Computed values

Within r2SCAN+rVV10, C12H10I3N2Sb (#2) is found to have a hole effective mass mh* at 15° from the (001) normal of 3.7 m_0, a hole mass along an axis tilted 18° from [1−10] of 5.9 m_0 and a hole mass along an axis tilted 24° from [110] of 13 m_0.
Within DFT-r2SCAN, CsSnSbF6 (#143) is found to have a hole eff. mass (ab plane) of 4.3 m_0 and a hole mass parallel to the c-axis of 2.4 m_0.
Within r2SCAN+rVV10, Na3Sr2NpS6 (C2/m) is found to have a hole eff. mass (a direction) of 3.5 m_0, a hole effective mass along b of 20 m_0 and an out-of-plane hole effective mass (⊥ ab) of 22 m_0.
Within DFT-r2SCAN, KCa2AtO6 (R3) is found to have a hole eff. mass (ab plane) of 12 m_0 and a hole mass parallel to the c-axis of 15 m_0.
Within DFT-r2SCAN, AgScO2 (#194) is found to have a hole eff. mass (ab plane) of 1.7 m_0 and a hole mass parallel to the c-axis of 3.5 m_0.
Within r2SCAN+rVV10, TlGdSiS4 (#4) is found to have a valence-band hole effective mass at an angle of 11° to c of 0.57 m_0, a m* of holes at 11° from the normal to (100) of 2.5 m_0 and a hole effective mass along b of 4.6 m_0.
Within DFT-r2SCAN, Na2Y2O(BO3)2 (#14) is found to have a valence-band hole effective mass at an angle of 12° to c of 4.5 m_0, a hole effective mass along b of 11 m_0 and a m* of holes at 12° from the normal to (100) of 12 m_0.
C8H6Cl2Cu2N4 (P21/c) was studied in r2SCAN+rVV10, where its hole effective mass along b equals 10 m_0, its hole mass parallel to the c-axis equals 13 m_0 and its effective hole mass mh along the reciprocal axis a* equals 30 m_0.
CsAuI2Br (#139) was studied in r2SCAN+rVV10, where its hole eff. mass (ab plane) equals 0.13 m_0 and its hole mass parallel to the c-axis equals 1.8 m_0.
GaAlS3 (#9) was studied in DFT-r2SCAN, where its valence-band hole effective mass at an angle of 9° to c equals 0.68 m_0, its m* of holes at 9° from the normal to (100) equals 4.8 m_0 and its hole effective mass along b equals 8.6 m_0.
NaGdGeO4 (#62) was studied in DFT-r2SCAN, where its hole effective mass along b equals 1.6 m_0, its hole mass parallel to the c-axis equals 6.4 m_0 and its hole eff. mass (a direction) equals 46 m_0.
Within r2SCAN+rVV10, Rb2CuMnS4 (#70) is found to have a hole eff. mass (a direction) of 0.37 m_0 and a hole mass parallel to the c-axis of 1.5 m_0.